m-HfO$_2$, pair made of yttrium incorporated on the hafnium sublattice and tungsten incorporated on the hafnium sublattice (Y$_{\mathrm{Hf}}$–W$_{\mathrm{Hf}}$), charge -1, spin 1, about C1 symmetry, nucleus: Hf with 7 O at 2.04 to 2.23 Å, 3.4 Å from the atom with the most spin by HSE06 (remark: hardly checked against measurements for such a metal; the isotropic part lacks core polarization) → principal ¹⁷⁷Hf hyperfine value (smallest in size) 4.84 MHz, principal ¹⁷⁷Hf hyperfine value (middle in size) 5.13 MHz, principal ¹⁷⁷Hf hyperfine value (largest in size) 5.53 MHz